formula  space group  functional  result
monoclinic S5Sn2U  C2/c  r2SCAN+rVV10  principal component of the electric field gradient at the tin site 2.30 ×10²¹ V/m²; Sn quadrupolar asymmetry parameter ηQ 0.99
hexagonal B6Hf2Zr  P6/mmm  r2SCAN  principal component of the electric field gradient at the hafnium site 10.5 ×10²¹ V/m²; Hf quadrupolar asymmetry parameter ηQ 0.00; absolute value of the nuclear quadrupole coupling constant of hafnium 852 MHz; position of the highest-frequency peak in the hafnium NQR spectrum 183 MHz; principal component of the electric field gradient at the zirconium site 4.17 ×10²¹ V/m²; Zr quadrupolar asymmetry parameter ηQ 0.00
hexagonal Al5BiCa5  P-6m2  r2SCAN  principal component of the electric field gradient at the bismuth site 1.02 ×10²¹ V/m²; Bi quadrupolar asymmetry parameter ηQ 0.00; absolute value of the nuclear quadrupole coupling constant of bismuth 10.4 MHz; position of the highest-frequency peak in the bismuth NQR spectrum 1.74 MHz
Ca2CuO3  Immm  r2SCAN  principal component of the electric field gradient at the calcium site -0.87 ×10²¹ V/m²; Ca quadrupolar asymmetry parameter ηQ 0.04; absolute value of the nuclear quadrupole coupling constant of calcium 0.860 MHz; position of the highest-frequency peak in the calcium NQR spectrum 0.184 MHz; principal component of the electric field gradient at the copper site 2.36 ×10²¹ V/m²; Cu quadrupolar asymmetry parameter ηQ 0.09
C8H17ClF2N3O2P  P-1  r2SCAN+rVV10  principal component of the electric field gradient at the phosphorus site 4.93 ×10²¹ V/m²; P quadrupolar asymmetry parameter ηQ 0.60; principal component of the electric field gradient at the chlorine site 35.9 ×10²¹ V/m²; Cl quadrupolar asymmetry parameter ηQ 0.03; absolute value of the nuclear quadrupole coupling constant of chlorine 70.9 MHz; position of the highest-frequency peak in the chlorine NQR spectrum 35.4 MHz
magnetoplumbite-type strontium hexaferrite  -  r2SCAN+U  principal component of the electric field gradient at the strontium site -2.46 ×10²¹ V/m²; Sr quadrupolar asymmetry parameter ηQ 0.00; absolute value of the nuclear quadrupole coupling constant of strontium 18.1 MHz; position of the highest-frequency peak in the strontium NQR spectrum 3.02 MHz
monoclinic C3La2MoW  Cm  r2SCAN  principal component of the electric field gradient at the tungsten site -47.9 ×10²¹ V/m²; W quadrupolar asymmetry parameter ηQ 0.33; principal component of the electric field gradient at the molybdenum site -19.0 ×10²¹ V/m²; Mo quadrupolar asymmetry parameter ηQ 0.34; absolute value of the nuclear quadrupole coupling constant of molybdenum 10.1 MHz; position of the highest-frequency peak in the molybdenum NQR spectrum 2.97 MHz
K2Sn(AsO4)2  P-3  r2SCAN  principal component of the electric field gradient at the potassium site -2.22 ×10²¹ V/m²; K quadrupolar asymmetry parameter ηQ 0.00; absolute value of the nuclear quadrupole coupling constant of potassium 3.24 MHz; position of the highest-frequency peak in the potassium NQR spectrum 1.62 MHz; principal component of the electric field gradient at the tin site -0.79 ×10²¹ V/m²; Sn quadrupolar asymmetry parameter ηQ 0.00